First-principles data

Compound, Symmetry, System, experiment, Functional, Remark, Result
GaSiCN, R3m, temperature: 300, -, r²SCAN, -, "maximum directional lattice thermal conductivity at 300 K from the Boltzmann transport equation with r2SCAN 178.29 W/(m K); isotope-pure κ_ph at T = 300 K, averaged over directions (BTE, r2SCAN) 177.52 W/(m K); four-phonon scattering rate of heat-carrying phonons normalized to their total rate at 300 K (Boltzmann equation, r2SCAN functional) 2.0 %; phonon mean free path at 50% cumulative lattice thermal conductivity at 300 K (BTE, r2SCAN) 432.0 nm; lattice contribution to the thermal conductivity along a at 300 K (Boltzmann transport, r2SCAN functional) 178.29 W/(m K); lattice contribution to the thermal conductivity along b at 300 K (Boltzmann transport, r2SCAN meta-GGA) 178.29 W/(m K)"
2H-MoSe2, P63/mmc, "temperature: 300, mass of: Se, mass: 32.1", -, "Boltzmann equation in r²SCAN+D4, with Se's mass set to 32.1", -, "relative coherence contribution to the lattice thermal conductivity at 300 K (BTE, r2SCAN, one element's mass changed) 0.07 %; four-phonon contribution to the total scattering rate of heat-carrying phonons at 300 K with one element's mass modified (BTE, r2SCAN) 2.4 %; mean free path Λ_50 at which the normalized cumulative κ_lat reaches 0.5 (r²SCAN BTE, one element's mass modified, T = 300 K) 194.0 nm; lattice thermal conductivity along the a axis at 300 K from the Boltzmann transport equation in r2SCAN with the atomic mass of one element changed 87.43 W/(m K); b-axis lattice thermal conductivity at 300 K (BTE, r2SCAN) with the atomic mass of one element changed 87.43 W/(m K); κ_ph ∥ c (300 K, phonon BTE, DFT-r2SCAN, modified mass for one element) 2.79 W/(m K)"
CsHgAlTe3, P2_1/c, temperature: 300, -, r²SCAN, -, "maximum directional lattice thermal conductivity at 300 K from the Boltzmann transport equation with r2SCAN 0.35 W/(m K); isotope-pure κ_ph at T = 300 K, averaged over directions (BTE, r2SCAN) 0.22 W/(m K); four-phonon scattering rate of heat-carrying phonons normalized to their total rate at 300 K (Boltzmann equation, r2SCAN functional) 17.0 %; phonon mean free path at 50% cumulative lattice thermal conductivity at 300 K (BTE, r2SCAN) 10.0 nm; lattice contribution to the thermal conductivity along a at 300 K (Boltzmann transport, r2SCAN functional) 0.19 W/(m K); lattice contribution to the thermal conductivity along b at 300 K (Boltzmann transport, r2SCAN meta-GGA) 0.14 W/(m K)"
In8Sn2O15, C2/c, -, -, r²SCAN, -, shear modulus 59 GPa; E 159 GPa
InTe, P6_3/mmc, -, InTe (I4/mcm): density = 6.29 g/cm³ (298 K), r²SCAN, -, theoretical density 5.36 g/cm3; signed distance to the hull of all other phases (positive above) -54 meV atom⁻¹
KNaMg2H2F4, Immm, -, -, r²SCAN+rVV10, -, average volume per atom 11.8 Å³/atom
La2HfO5, Pnma, -, -, r²SCAN, -, total magnetic moment per atom 0.00 μ_B/atom
Rb2Hf3O6(O2), P-1, -, -, HSE, -, heat of formation -2.79 eV atom⁻¹
BeZn8As6, Cmm2, -, -, HSE, -, "κ_L along a at 300 K (HSE06, BTE) 1.97 W/(m K); HSE06 phonon thermal conductivity in the b direction at 300 K from Boltzmann transport theory 1.85 W/(m K); κ_L,c (300 K, BTE, HSE06) 1.93 W/(m K); κ-weighted median phonon MFP (HSE06, BTE, 300 K) 48.6 nm; HSE06-BTE average κ_lat at 300 K with no isotope scattering 1.92 W/(m K); Γ_4ph/Γ_total of heat-carrying modes (300 K, BTE, HSE06) 7.4 %"
SrAl4C2N2, P4_2/m, -, -, r²SCAN, -, average volume per atom 12.2 Å³/atom
KCuRh2O4, P-3m1, temperature: 300, -, r²SCAN+U, -, c-axis lattice thermal conductivity at 300 K from the Boltzmann transport equation with r2SCAN+U 13.46 W/(m K)
RbRaYWO6, F-43m, temperature: 300, -, "Boltzmann equation in PET-MAD, on a structure that the potential relaxed and DFT didn't", -, "Tr(κ_L)/3 at 300 K (BTE, ML interatomic potential) 2.98 W/(m K); lattice thermal conductivity along the most conductive direction at 300 K from the Boltzmann transport equation with a machine-learned potential 2.98 W/(m K); smallest principal value of the MLIP-based BTE lattice thermal conductivity tensor at 300 K 2.98 W/(m K); ratio of largest to smallest principal lattice thermal conductivity at 300 K from the phonon Boltzmann equation with a machine-learnt potential 1.00; isotopically pure mean κ_L at 300 K (MLIP, BTE) 2.99 W/(m K); avg. phonon linewidth/frequency (300 K, BTE, ML potential) 2.46 %"
HgGe2Si2O7, P-1, "gap: HSE06, wavelength: 589, thickness: 500", -, "r²SCAN with independent particles and HSE06's gap, where absorption reaches 1 per μm", "by direct transitions alone, 0.17 eV above the indirect gap", photon energy at which the absorption coefficient reaches 1 μm⁻¹ 4.50 eV
AgInS2, P-4m2, temperature: 300, -, "derived from AMSET without the carriers' screening of phonons (r²SCAN's bands fitted to HSE06's, with spin-orbit coupling), and from the phonons' Boltzmann equation (r²SCAN+rVV10)", -, peak p-type ZT at 600 K with the lattice thermal conductivity scaled from 300 K 0.8
pyrite CuS2, -, -, "band gap = 0 eV (pyrite, a metal, no gap)", HSE, -, calculated band gap 0.00 eV
Zn2CoS3, I-4m2, -, -, r²SCAN+rVV10, -, maximum local magnetic moment 2.25 μ_B; saturation magnetization 0.00 T; magnetic energy difference ΔE = E_other − E_FM (lowest-energy other order) -128 meV per magnetic atom